Calculated properties

1. ZrTiV2Si2 (space group P4mm), on the lattice of ZrTiTa2Si2: GGA-PBEsol lowest optical-branch frequency at the BZ center (negative for an imaginary mode) 128.4 1/cm
2. MoPt2Cu (space group P4/mmm): PET-OMat-S (machine-learned potential) lowest optical-branch frequency at the BZ center (negative for an imaginary mode) 91.79 1/cm
3. MgTaCu2 (space group Fm-3m): BEEF-vdW lowest optical-branch frequency at the BZ center (negative for an imaginary mode) 142.1 1/cm
4. Cs3RbAu2P2 (space group Pm): r2SCAN meta-GGA lowest optical-branch frequency at the BZ center (negative for an imaginary mode) 30.17 1/cm
5. Cd₃HgZn₂Te₆ (space group #156): PET-OMat-S (machine-learned potential) lowest optical-branch frequency at the BZ center (negative for an imaginary mode) 17.58 1/cm, isotropic average of the lattice thermal conductivity tensor at 300 K 1.777 W/m·K, κ_lat ⊥ c at 300 K 1.940 W/m·K, c-axis phonon thermal conductivity κph at T = 300 K 1.452 W/m·K, average κL at 300 K (isotopically pure) 1.796 W/m·K
6. Co2NiGe2 (space group R3m): HSE06 hybrid DFT lowest optical-branch frequency at the BZ center (negative for an imaginary mode) 118.2 1/cm
7. Ti₂NiPdGa₂ (space group #187), at 12 GPa: r2SCAN meta-GGA lowest optical-branch frequency at the BZ center (negative for an imaginary mode) 77.66 1/cm
8. PbCl₄ (lead tetrachloride) (space group #15), at 3 GPa: rev-vdW-DF2 lowest optical-branch frequency at the BZ center (negative for an imaginary mode) 40.90 1/cm
9. Ca₄AuCu (space group #97), -1% isotropic strain within the (001) plane: GGA-PBEsol lowest optical-branch frequency at the BZ center (negative for an imaginary mode) -38.88 1/cm
10. WMo₂STe₃Se₂ (space group #8), +1.5% isotropic strain within the (001) plane: r2SCAN+rVV10 lowest optical-branch frequency at the BZ center (negative for an imaginary mode) 78.93 1/cm
11. SrLaIr (space group #63): HSE06 hybrid DFT lowest optical-branch frequency at the BZ center (negative for an imaginary mode) 25.74 1/cm
12. RhCo₃Zn₄ (space group #123): GGA-PBEsol lowest optical-branch frequency at the BZ center (negative for an imaginary mode) 26.06 1/cm